Computed values

## rhombohedral ZnGa4As4S (space group R3m, no. 160), vacancy on the As sublattice, site 3a at 0 0 0.95, in the growth that favours it most
r²SCAN with HSE06 band edges results
remark: further charges may be stable
formation energy with Fermi level at valence band top (charge +3): 1.73 eV
formation energy with Fermi level at valence band top (charge +2): 1.93 eV
formation energy with Fermi level at valence band top (charge +1): 1.88 eV
formation energy with Fermi level at valence band top (charge 0): 2.69 eV
formation energy with Fermi level at valence band top (charge -1): 3.22 eV